Simulation summary

non-crystalline InGaZnO4 formed by cooling at 270 kelvin per picosecond, O atom (bonded to 2 In, 1 Ga and 1 Zn at 1.97 to 2.36 Å), defect-free quenched configuration #7 by HSE06 on r2SCAN geometries (remark: such values missed their lab check; a learned potential made the glass) => quadrupole coupling C_Q of ¹⁷O -1.83 MHz